Computed values

1. BN (F-43m), vacancy of B next to interstitial H, charge -1, spin 1/2, about Cs symmetry, nucleus: B with 4 N at 1.52 to 1.58 Å, 1.52 Å from the atom with the most spin: r²SCAN on HSE06 geometries (remark: in a test radical the isotropic part was over 25% off the all-electron value) ¹¹B isotropic HFCC -20.7 MHz, ¹¹B anisotropic hyperfine constant b (A∥ = a + 2b) 2.27 MHz